DFT results

TiNbSi (P-62m) / the RPA on formation and cohesion (on PBEsol's orbitals) (remark: from hcp Ti) / formation energy by the RPA -0.68 eV per atom
LaUO4 (R-3m) / DFT (PBE) / formation energy -3.42 eV per atom